DFT results

CuPt₄Fe₃ [#123] was studied in HSE, where its calculated Eg equals 0.00 eV.
Within GGA-PBEsol, In2Ge2Te7 [Fd-3m] is found to have a ΔHf of 0.14 eV atom⁻¹.
VSn2 [P6422] was studied in vdW-DF2 (remark: doubtful: it includes the strain energy of another functional's geometry), where its ΔHf equals 0.58 eV atom⁻¹.
C₁₃H₆F₄O₄Se [#19] was studied in DD-RSH-CAM, where its calculated minimum direct band gap equals 5.189 eV.
ScMg₃Te₄ [#65] was studied in PET-OMat-S (machine-learned potential), where its Voigt–Reuss–Hill shear modulus equals 24.85 GPa, its VRH Young's modulus equals 63.21 GPa, its Hill-averaged Poisson ratio equals 0.272, its speed of sound (longitudinal, polycrystalline) equals 4.033 km/s, its aggregate shear-wave velocity VS equals 2.257 km/s and its elastic Debye temperature θD equals 250.2 K.
Within PBEsol0, VCu₃Se₂Te₂ [#35] (P1 order) is found to have a calculated Eg of 2.02 eV.
Ni₂PtFe₂Mn [#47] was studied in TASK, where its net magnetic moment μ equals 1.96 μB/atom.
Cd2HgZnS4 [Pm] (+1.5% biaxial strain in the (001) plane) was studied in GGA-PBEsol, where its volume per atom equals 23.8 Å³/atom.
SbAs₃Se₂Te₄ [#6] was studied in rev-vdW-DF2, where its strong-absorption onset (α = 10 μm⁻¹) equals 0.790 eV, its reflectance at 589 nm equals 75.61 %, its 589 nm refractive index equals 4.311, its 193 nm refractive index equals 1.217 and its imaginary refractive index (193 nm) equals 1.131.
Within GGA-PBEsol, Co₅Ir₃ [#25] is found to have an electronic density of states near the Fermi level (within about 0.2 eV) of 1.218 states/eV per atom, an electron spin polarization in an energy window around EF of 4.07 % and a largest atomic spin magnetic moment of 1.715 μB.
RuRh [P-3m1] (+3% uniaxial strain along [11-20], other dimensions held) was studied in optB88-vdW, where its calculated Eg equals 0.00 eV.
YAlGaN3 [Imm2] was studied in PET-OMat-S (machine-learned potential), where its ΔHf equals -0.86 eV atom⁻¹.
Within PBEsol+DMFT, Heusler Co₂FeGe [#225] (+1% biaxial strain in the (001) plane) is found to have a calculated Eg of 0.00 eV.
Within GGA-PBEsol, K₃AsP₂ [#15] (remark: doubtful) is found to have an average ε∞ of 7.544 and an orientationally averaged refractive index in the long-wavelength limit of 2.747.
BaZrPbO5 [C2/c] (+1% biaxial strain in the (100) plane) was studied in r²SCAN, where its electron effective mass m* equals 0.41 m_0.
Sn₃GaPt₂Ca₂ [#8] was studied in optB88-vdW (remark: doubtful: it includes the strain energy of another functional's geometry), where its ΔHf equals -0.77 eV atom⁻¹.
Within optPBE-vdW, AuAgSi4P4 [P2/c] (remark: doubtful: it includes the strain energy of another functional's geometry) is found to have a ΔHf of 0.20 eV atom⁻¹.
Bi₂Ba₂O₇ [#12] was studied in rMS-RPBEl, where its electron effective mass m* equals 0.66 m_0.
CuPdPtMo [#216] was studied in PET-OMat-S (machine-learned potential), where its lowest Γ-point phonon frequency excluding acoustic modes (imaginary reported as negative) equals 104.3 cm-1.
Within r²SCAN, CuCo₃Zr₈ [#21] (-0.5% biaxial strain in the (010) plane) is found to have an electronic density of states near the Fermi level (within about 0.4 eV) of 1.142 states/eV per atom, a strain energy of 0.255 meV atom⁻¹ and an average in-plane stress (σxx + σyy)/2 (tensile > 0) of -0.416 GPa.
In5GaN3Sb3 [Pmm2] was studied in r²SCAN, where its electronic density of states near the Fermi level (within about 0.4 eV) equals 0.285 states/eV per atom.
C₁₄H₁₄N₄O₄ [#2] was studied in PBEsol+D3(BJ), where its calculated Eg equals 1.48 eV.
Mn6ZnSn [P-6m2] was studied in BEEF-vdW (remark: not the ground state), where its electronic density of states near the Fermi level (within about 0.2 eV) equals 1.365 states/eV per atom, its electron spin polarization in an energy window around EF equals 36.75 % and its largest atomic spin magnetic moment equals 1.657 μB.
ZnZr₃P [#63] was studied in GGA-PBEsol, where its lowest Γ-point phonon frequency excluding acoustic modes (imaginary reported as negative) equals 70.23 cm-1.